Simulation summary

| compound | case | method | remark | effect of solute on work of separation, per solute atom, Rice-Wang (positive = cohesion-enhancing, negative = embrittling), Cu-side fracture surface carrying the solute [eV] |
|---|---|---|---|---|
| Zr at the Cu/α-Al2O3 coincidence phase boundary, (111) plane of Cu against the Al-terminated (0001) plane of α-Al2O3 | one solute per 0.72 nm² of interface, lattice-matched at 13:4 surface cells with a 13.9° twist, mismatch strain of -4.2% and -4.2% taken up by Al2O3 | RPBE | the same calculation in r2SCAN missed its lab check; an idealized interface, with no sites tried inside the Al2O3; the cell's two interfaces act on each other across the thin layer; the fracture surfaces are metastable | 1.23 |